Simulation summary

* cubic BaCl₂: r2SCAN+rVV10 stiffness coefficient c11 58.3 GPa, stiffness coefficient c12 22.5 GPa, stiffness coefficient c44 11.0 GPa
* Zr₂Ta₃Si₄ (P2₁/c): r2SCAN meta-GGA formation enthalpy -0.86 eV/atom
* Gd₂IrPb (P4/mmm): r2SCAN meta-GGA average QTAIM atomic volume of Gd 18.3 Å³, average QTAIM atomic volume of Ir 27.2 Å³, average QTAIM atomic volume of Pb 34.4 Å³
* Y₂RuAu (P4/mmm): r2SCAN meta-GGA CIE L* 74, color coordinate a* 5, b* 1, chroma (C*ab) 5
* Mg₄NiBi (Immm): r2SCAN meta-GGA plasma frequency ωp 3.83 eV, √⟨v_F²⟩ 5.53 ×10⁵ m/s, ρλ 19.5 ×10⁻¹⁶ Ω m², min. plasma freq. 3.20 eV, maximum plasma frequency 4.17 eV, resistivity scaling figure of merit ρλ for the best axis 16.5 ×10⁻¹⁶ Ω m²
* EuGa (C2/m): r2SCAN meta-GGA stiffness coefficient c44 7.7 GPa, stiffness coefficient c55 31.6 GPa, stiffness coefficient c66 19.9 GPa, stiffness coefficient c15 1.0 GPa, stiffness coefficient c25 -6.5 GPa, stiffness coefficient c35 11.1 GPa
* TiMnRuGe (I-4m2): r2SCAN meta-GGA largest spin magnetic moment in an atom-centered sphere 3.33 μ_B
* Ga₂TiF₆ (C2/m): r2SCAN+U+rVV10 me* 17.00 m_0
* MgNi3Sn3 (R-3): r2SCAN meta-GGA N_3d(EF) of Ni in states/(eV·Ni atom) 0.35, N_5s(EF) of Sn in states/(eV·Sn atom) 0.038, N_5p(EF) of Sn in states/(eV·Sn atom) 0.28
* ZrTe₂At₂ (P1̄): r2SCAN+rVV10 mean atomic volume 37.2 Å3/atom
* ScNiRh₂ (P4/mmm): r2SCAN meta-GGA magnitude of CQ(Ni) 0.658 MHz, highest pure quadrupole resonance frequency of nickel 0.329 MHz, zz component of the Rh electric-field-gradient tensor in its principal axis system -6.39 ×10²¹ V/m², EFG asymmetry parameter η at the Rh site 0.15
* Cd₂P₃Cl (C2/c): r2SCAN meta-GGA me* 0.39 m_0
* Ag₂Cu(NO₃)₄ (P1̄): r2SCAN meta-GGA stiffness coefficient c24 0.3 GPa, stiffness coefficient c25 -2.2 GPa, stiffness coefficient c26 -0.8 GPa, stiffness coefficient c34 0.0 GPa, stiffness coefficient c35 -0.6 GPa, stiffness coefficient c36 3.6 GPa
* Tl₂OsCl₄F₂ (C2/m): r2SCAN+rVV10 spacing between the uppermost valence band and the next one of like spin 0.45 eV
* Sc₅ZrCu₄ (P4/mmm): r2SCAN meta-GGA stiffness coefficient c11 140 GPa, stiffness coefficient c12 61.6 GPa, stiffness coefficient c13 60.4 GPa, stiffness coefficient c33 135 GPa, stiffness coefficient c44 50.2 GPa, stiffness coefficient c66 42.7 GPa
* La2Pd3Zn4Al (P-4m2): r2SCAN meta-GGA 450 nm reflectance 53 %, 550 nm reflectance 58 %, 633 nm reflectance 64 %, 650 nm reflectance 66 %